orthorhombic La6Pt2Sn (space group Immm) | r2SCAN | volume: 31.6 Å³ per atom
Rb4SiO4 (space group C2/c) | r2SCAN | volume: 20.1 Å³ per atom
ZrTa3Ru4 (space group Pmmm) | r2SCAN | volume: 16.1 Å³ per atom
CaIn2As2 (space group P63/mmc) | r2SCAN+rVV10 | volume: 26.4 Å³ per atom
tetragonal CrO6ScTa (space group P4_2nm) | r2SCAN+U | volume: 11.0 Å³ per atom
hexagonal Fe3Ta4 (space group P6/mmm) | r2SCAN | volume: 15.0 Å³ per atom
orthorhombic AgF4Fr (space group Immm) | r2SCAN | volume: 19.0 Å³ per atom
triclinic Na8P8O24·6H2O (space group P-1) | r2SCAN | volume: 12.0 Å³ per atom
hexagonal As2MgPd2Y (space group P6_3/mmc) | r2SCAN | volume: 18.2 Å³ per atom
rhombohedral Al4Ge2PtSc (space group R-3m) | r2SCAN | volume: 18.6 Å³ per atom
Ba4Bi2S (space group C2/m) | r2SCAN+rVV10 | volume: 40.3 Å³ per atom
monoclinic In2Sr8Zn (space group C2/m) | r2SCAN | volume: 40.7 Å³ per atom